ruthenium monosilicide (RuSi) in No. 221, in compression along [110], other stresses relaxed | r2SCAN (remark: run without spin, though a magnetic state lies lower at the highest stress; past the first instability in r2SCAN) | transverse strain ε⊥ orthogonal to [001] and the load under an applied compressive strain of 10% 5.4 % | transverse strain ε⊥ orthogonal to [001] and the load under an applied compressive strain of 12% 5.9 % | transverse strain ε⊥ orthogonal to [001] and the load under an applied compressive strain of 12.9% 6.1 % | transverse strain ε⊥ orthogonal to [001] and the load under an applied compressive strain of 14% 6.3 % | transverse strain ε⊥ orthogonal to [001] and the load under an applied compressive strain of 16% 6.7 %
amorphous oxide of Ga and Zn in the atomic ratio 2:1, Ga atom (bonded to 3 O and 1 H; to 4 O without the defect; 1.69 Å from the defect) at interstitial H (charge -1; as H on metal; nearest metals Zn at 1.7 Å, Ga at 1.7 Å, Ga at 3.2 Å, Ga at 3.3 Å and Ga at 3.4 Å) | r2SCAN (remark: not checked against measurements; a learned potential made the glass; usually not the lowest form at this charge; includes a lasting rearrangement of the glass; without the cell's charged background, about 0.2 eV higher per unit of positive charge; with the core hole its sign may differ) | Ga 1s binding energy shift in the initial-state approximation, relative to the Ga mean in the pristine film 0.44 eV | Ga 1s binding energy shift in the initial-state approximation, relative to the same atom without the defect 0.21 eV